When Ca8MgGa2 (Immm) is calculated with DFT (r2SCAN), the worst-axis resistivity scaling figure of merit ρ_0 × λ is 62.1 ×10⁻¹⁶ Ω m² and the spin polarization of the current is 1 %. We ran DFT (r2SCAN) on LaRhPF (P4/nmm) and found that its worst-axis resistivity scaling figure of merit ρ_0 × λ is 189 ×10⁻¹⁶ Ω m². When La4CoAg (C2/c) is calculated with DFT (r2SCAN), the worst-axis resistivity scaling figure of merit ρ_0 × λ is 35.7 ×10⁻¹⁶ Ω m² and the spin polarization of the current is 13 %. When Mg2Ag3Ga3 (Pmmm) is calculated with DFT (r2SCAN), the worst-axis resistivity scaling figure of merit ρ_0 × λ is 11.1 ×10⁻¹⁶ Ω m². We ran DFT (r2SCAN) on Zr2AgZn16 (R3m) and found that its worst-axis resistivity scaling figure of merit ρ_0 × λ is 22.0 ×10⁻¹⁶ Ω m². We ran DFT (r2SCAN) on YZrB4 (P6/mmm) and found that its worst-axis resistivity scaling figure of merit ρ_0 × λ is 15.6 ×10⁻¹⁶ Ω m². We ran DFT (r2SCAN) on MoPd5Au4 (P4/mmm) and found that its worst-axis resistivity scaling figure of merit ρ_0 × λ is 22.2 ×10⁻¹⁶ Ω m². When CaSc5Au6 (Immm) is calculated with DFT (r2SCAN), the worst-axis resistivity scaling figure of merit ρ_0 × λ is 17.2 ×10⁻¹⁶ Ω m². We ran DFT (r2SCAN) on Pd2Pt5Si3 (Cmc21) and found that its worst-axis resistivity scaling figure of merit ρ_0 × λ is 29.7 ×10⁻¹⁶ Ω m². We ran DFT (r2SCAN) on Ta5Cu (Cmmm) and found that its worst-axis resistivity scaling figure of merit ρ_0 × λ is 10.5 ×10⁻¹⁶ Ω m². When Ba3Pd8Au (R3m) is calculated with DFT (r2SCAN), the worst-axis resistivity scaling figure of merit ρ_0 × λ is 22.1 ×10⁻¹⁶ Ω m². When NbMoRh6 (P4/mmm) is calculated with DFT (r2SCAN), the worst-axis resistivity scaling figure of merit ρ_0 × λ is 11.0 ×10⁻¹⁶ Ω m². When Sr6Ag2S (P2_1/c) is calculated with DFT (r2SCAN), the worst-axis resistivity scaling figure of merit ρ_0 × λ is 41.1 ×10⁻¹⁶ Ω m². We ran DFT (r2SCAN) on Hf3ZrCo2 (Pmc21) and found that its worst-axis resistivity scaling figure of merit ρ_0 × λ is 29.2 ×10⁻¹⁶ Ω m². We ran DFT (r2SCAN) on ScZr2Ti (Pmmn) and found that its worst-axis resistivity scaling figure of merit ρ_0 × λ is 34.1 ×10⁻¹⁶ Ω m². When La2Pd6Sb (C2/m) is calculated with DFT (r2SCAN), the worst-axis resistivity scaling figure of merit ρ_0 × λ is 23.6 ×10⁻¹⁶ Ω m².